Calculated properties

With r²SCAN, we obtain for Hf0.87Si0.13OxNy glass (N/(N+O) = 0.31) (remark: a learned potential made the glass) an ε(0) of 21.6.

With r2SCAN with HSE06's shift, we obtain for Sn0.52In0.37Zn0.11O1.705 glass (remark: a learned potential made the glass) a refractive index at 633 nm of 2.098.

Calculations on amorphous Ge39Se48Te13 with r2SCAN+rVV10 (remark: a learned potential made the glass) yield a ρ of 4.640 g/cm3, a modulus of elasticity in tension of 22.7 GPa, an average coordination number of 2.75, an average bond length d_avg of 2.459 Å and an energy of formation of -0.130 eV/atom.

With r²SCAN, we obtain for Zr0.61Hf0.39OxNy glass (N/(N+O) = 0.5) (remark: a learned potential made the glass) an ε(0) of 27.1.

Calculations on Ga0.5Sn0.32In0.18O1.66 glass with r2SCAN+rVV10 (remark: a learned potential made the glass) yield a ρ of 6.150 g/cm3, a modulus of elasticity in tension of 132 GPa, an average coordination number of the cations of 5.25, an average bond length d_avg of 2.012 Å and an energy of formation of -1.88 eV/atom.

With r²SCAN, we obtain for amorphous Zn63Ga26Sn11 oxide (remark: a learned potential made the glass) an ε(0) of 13.0.

With r2SCAN with HSE06's shift, we obtain for La2O3-MgO-HfO2 glass (34.6 mol% MgO and 15 mol% HfO2, balance La2O3) (remark: a learned potential made the glass) a calculated band gap energy by the Tauc method of 5.05 eV and a refractive index at 633 nm of 2.034.

With r2SCAN+rVV10, we obtain for S75Sb9Se16 glass (remark: a learned potential made the glass) a ρ of 2.849 g/cm3, a modulus of elasticity in tension of 13.5 GPa, an average bond length d_avg of 2.222 Å and an energy of formation of 0.0483 eV/atom.